Compound & Space group & Case & Theory & Surface energy γ [J m-2] \\
\hline
HoTl3 & Pm-3m & (110) surface, ending in half a plane of Tl over HoTl & r²SCAN & 0.67 \\
(100) Ba$_3$Bi$_2$(PO$_4$)$_4$ surface & C2/c & terminated by Ba over O & r²SCAN & 0.53 \\